DFT results

Compound & Space group & Method & Average partial charge on mercury by Bader partitioning [e] & Average partial charge on neptunium by Bader partitioning [e] & Average partial charge on vanadium by Bader partitioning [e] & Average partial charge on iodine by Bader partitioning [e] \\
\hline
HgNpVI6 & P312 & r2SCAN+U+rVV10 & 0.01 & 1.88 & 1.24 & -0.52 \\